Rb2Pa2UTe6 [C2/m] | HSE06 | computed band gap 0.0 eV
BaGeTeO6 [P-6c2] | r²SCAN | computed band gap 3.9 eV
CaCdCoF6 [P-31c] | r2SCAN+U | computed band gap 3.5 eV
Y2Ga3Si [Pmm2] | r²SCAN | computed band gap 0.0 eV